Computed values

Crystal	Symmetry	Theory	Density of states within about 0.4 eV of the Fermi level [states/eV per atom]	Shear modulus (Hill average) [GPa]	Young's modulus (Hill average) [GPa]	Poisson's ratio (Hill average)	Longitudinal speed of sound in a polycrystal [km/s]	Transverse speed of sound in a polycrystal [km/s]
RuHfSi	Pnma, orthorhombic	PBEsol	0.469	89.22	233.9	0.311	5.444	2.851